PaGe (Fm-3m) by DFT (PBEsol) → ωln 13.5 meV, λep⟨(ħω)²⟩ 35 meV²
YScS2 (R-3m) by DFT (PBEsol) → ωln 17.2 meV, intrinsic London penetration depth 40 nm, ξ0 (clean limit) 165 nm, superconducting gap anisotropy on the Fermi surface 60 %, λep⟨(ħω)²⟩ 274 meV²
B2 YRh by DFT (PBEsol) → ωln 11.2 meV, λep⟨(ħω)²⟩ 26 meV²
Ta2NbGaB4 (P3m1) by DFT (PBEsol) → ωln 28.5 meV, intrinsic London penetration depth 41 nm, ξ0 (clean limit) 1535 nm, λep⟨(ħω)²⟩ 845 meV²
L21 ScCu2Al by r2SCAN meta-GGA → ωln 15.3 meV, electron–phonon coupling constant times mean square phonon energy in r2SCAN 131 meV²
Ra3Pd2PtHg3 (P-62m) by DFT (PBEsol) → ωln 6.3 meV, λep⟨(ħω)²⟩ 17 meV²
MgTlBiH (P4/nmm) by DFT (PBEsol) → ωln 6.1 meV, intrinsic London penetration depth 48 nm, ξ0 (clean limit) 221 nm, superconducting gap anisotropy on the Fermi surface 41 %, λep⟨(ħω)²⟩ 350 meV²
NaPtGa2 (Fm-3m) by DFT (PBEsol) → ωln 11.3 meV, intrinsic London penetration depth 38 nm, ξ0 (clean limit) 1464 nm, λep⟨(ħω)²⟩ 90 meV²